DFT results

With PET-OMat-S+D3(BJ) (machine-learned potential), we obtain for the (110) face of cubic gallium antimonide (d_slab = 8.8 Å) a surface energy per unit area of 0.7 J m⁻². With PBEsol, we obtain for MgCdZnO3 (Cm) a calculated max. energy gap near EF of 0.816 eV and a calculated E_gap (HOMO-LUMO) of 0.816 eV. Calculations on the (001) surface of B20 RhSi (P213) (9.4 Å film) with CHGNet 0.3.0+D3(BJ) (machine-learned potential) yield a surface energy per unit area of 1.3 J m⁻². Calculations on P substituting for C (site 1 of 6) in SnSi5C6 (P3m1) (1 in 18) with PBEsol (remark: doubtful: it includes the strain energy of another functional's geometry) yield a substitution energy E_sub of 1.6 eV.